DFT results

Q: What does rVV10 give for Re3Se4Te2 [P-3m1] (remark: without LO-TO splitting)?
A: The maximum zone-center phonon frequency (no LO-TO splitting) is 207 cm^-1.

Task: estimate the PET-OMat-S (machine-learned potential) result for AuCuSb [F-43m].
Answer: wavenumber of the lowest-lying optical phonon at the Brillouin zone centre (negative if imaginary) 77.28 cm^-1

Task: estimate the MACE-MPA-0 (machine-learned potential) result for La5YAu4Zn2 intermetallic [I4mm].
Answer: transverse elastic wave velocity in the polycrystal 1.485 km/s and Debye temperature derived from elastic moduli 167.0 K

Task: estimate the optB88-vdW result for Ta2Ru3 intermetallic [Fmmm].
Answer: volume 15.9 Å^3/atom

Task: estimate the LDA result for Hf4PtPd intermetallic [P4/mmm] (uniaxially strained by -1.2% along [001]).
Answer: mean density of states in a window of roughly ±0.2 eV centred on E_F 0.545 states/eV per atom

Task: estimate the r2SCAN result for Rh2Sn3Pb intermetallic [Fmm2].
Answer: largest Sn–ligand distance in the first coordination shell 3.626 Å

Task: estimate the HSE06 result for the yttrium gold silicide YAu2Si2 [I4/mmm] (using the YCu2Si2 cell parameters) (remark: without LO-TO splitting).
Answer: maximum zone-center phonon frequency (no LO-TO splitting) 622 cm^-1

Q: What does r2SCAN+SOC give for HfV3CN3 [Amm2]?
A: The mean density of states in a window of roughly ±0.2 eV centred on E_F is 0.524 states/eV per atom.

Task: estimate the HSE06 result for In7P2As2Sb3 [R3m] (-1.2% uniaxial strain along [0001]).
Answer: volume 30.2 Å^3/atom

Q: What does r2SCAN give for the indium aluminum phosphide InAl5P6 [R3]?
A: The ΔH_f is -0.68 eV/atom.

Q: What does r2SCAN give for VIrGa intermetallic [I4mm]?
A: The volume is 13.8 Å^3/atom.

Q: What does r2SCAN+D4 give for AlSbO4 [P3121]?
A: The ε(0) is 5.7.
In experiments on AlSbO4 (P42/mnm), the static permittivity is 6.3 (ceramic, at 4 GHz).

Q: What does rVV10 give for NaTaOCl4 [C2]?
A: The theoretical lowest direct band-gap energy E_dir is 2.732 eV.

Q: What does HSE06 give for the strontium zinc oxide SrZn3O4 [Pm-3m]?
A: The theoretical band-gap energy is 1.57 eV.

Task: estimate the HISS result for ordered CdS0.75Te0.25 [Pmn21].
Answer: hole effective mass m_h* harmonically averaged over directions 0.453 mₑ

Task: estimate the LAK result for PtAg3 intermetallic [P63/mmc].
Answer: theoretical band-gap energy 0.00 eV

Task: estimate the PBEsol result for the vanadium tin platinum selenide VSnPtSe6 [Cm].
Answer: theoretical band-gap energy 0.00 eV

Q: What does PBEsol+U+SOC give for KFeO6Cl [P312]?
A: The net magnetization is 0.22 μB per atom.

Q: What does r2SCAN give for Ta4Nb4MnFe intermetallic [Cmmm] (uniaxially strained by +0.8% along [010])?
A: The largest Fe–ligand distance in the first coordination shell is 2.700 Å and the mean ε_trans is -0.209 %.

Task: estimate the r2SCAN result for the magnesium copper indium selenide Mg2CuInSe4 [I-42m] (remark: without LO-TO splitting).
Answer: maximum zone-center phonon frequency (no LO-TO splitting) 294 cm^-1

Q: What does PET-OMAD-S (machine-learned potential) give for LiZnSeCl [R3m]?
A: The Hill-averaged shear modulus G_H is 13.78 GPa, the Young's modulus (Voigt–Reuss–Hill average) is 36.81 GPa, the C11 is 75.07 GPa, the C12 is 33.39 GPa, the C13 is 20.47 GPa and the C33 is 49.22 GPa.

Task: estimate the PBEsol result for the vanadium bismuth oxide VBiO5 [C2/c].
Answer: wavenumber of the lowest-lying optical phonon at the Brillouin zone centre (negative if imaginary) 30.68 cm^-1

Q: What does PBEsol give for Ba2LaAsO6 [C2/m]?
A: The ΔH_f is -2.63 eV/atom.

Q: What does rVV10 give for BaRhNiGa2 intermetallic [I-4m2]?
A: The mean density of states in a window of roughly ±0.2 eV centred on E_F is 0.421 states/eV per atom.

Q: What does r2SCAN give for In4BAs2PSb2 [Cm] (-2.4% biaxial strain in the (001) plane)?
A: The largest In–ligand distance in the first coordination shell is 2.833 Å and the lattice strain perpendicular to the (001) planes is 1.873 %.

Q: What does PET-MAD-S 1.6 (machine-learned potential) give for GaAl2As2Sb [P3m1]?
A: The ΔH_f is -0.41 eV/atom.

Task: estimate the r2SCAN result for HfCr2SiC4 [P3m1].
Answer: ΔH_f 0.18 eV/atom

Q: What does SevenNet-0 (machine-learned potential) give for ZnIn2S2Se2 [C2]?
A: The Hill-averaged shear modulus G_H is 14.57 GPa, the Young's modulus (Voigt–Reuss–Hill average) is 37.35 GPa, the VRH Poisson's ratio is 0.282, the aggregate compressional wave velocity V_P is 3.249 km/s, the transverse elastic wave velocity in the polycrystal is 1.791 km/s and the Debye temperature derived from elastic moduli is 198.1 K.

Task: estimate the PBEsol+DMFT result for VIr3 [Pm-3m] (-1.5% uniaxial strain along [001]).
Answer: long-time d-shell moment in the paramagnet (maximum over sites) 0.158 μB, instantaneous d-shell moment (maximum over sites) 1.814 μB and ratio of the quasiparticle effective mass to the band mass 1.094

Task: estimate the HSE06 result for La2Ni2O3N [Fmmm].
Answer: theoretical band-gap energy 0.00 eV

Task: estimate the r2SCAN result for LuNaSSe [R-3m].
Answer: D_calc 5.427 g/cm³, ⟨d_NN⟩ 2.711 Å, unit-cell edge length a 4.433 Å, lattice parameter c 33.33 Å and average distance from the Na site to its 7 nearest neighbors 3.006 Å

Q: What does PBEsol give for the titanium platinum silicide TiPtSi [F-43m]?
A: The theoretical band-gap energy is 0.90 eV.